First-principles data

theta-Al2O3, Cd dopant on an Al site (4-fold site), 1/16 substitution / r2SCAN+rVV10 (remark: doubtful: the cell isn't fully relaxed) / net μ_spin per cell: 1 Bohr magnetons / highest spin moment of any atom: 0.340 Bohr magnetons
Al2Ga2In2P3Sb2As in P1 / r²SCAN / average volume per atom: 25 Å^3/atom
BiSbGe2O7 in C2 / HSE / ΔEf: -1.5 eV per atom
Sn3Ge2SiN8 in R3m, neutral Ge-site vacancy (6-fold site), 56 atoms per supercell / PBEsol+SOC (remark: doubtful: the moment doesn't fit the electron count, so bands are partly filled on this k-mesh) / net μ_spin per cell: 3.734 Bohr magnetons / highest spin moment of any atom: 0.379 Bohr magnetons / largest absolute orbital contribution to an atom's magnetic moment: 0.001 Bohr magnetons